At the G0W0 from HSE06 level, Ge4SeS3 [P-1, triclinic] shows a minimum direct G0W0 band gap (HSE06 starting point) of 2.00 eV and an Eg^dir − Eg (HSE06+G0W0) of 0.06 eV.
According to r²SCAN, TlAl(CO3)2 [R-3, rhombohedral] has a mean atomic volume of 12.1 Å³ per atom.
At the r²SCAN level, the (010) face of Ba2Rh3Sn5 [Ibam, orthorhombic] shows an electron work function of 3.39 eV.
According to r2SCAN+rVV10, the (110) face of silicon monoselenide [Fm-3m, cubic] (remark: perhaps lowered by a distortion) has a surface energy per unit area of 0.38 J/m^2.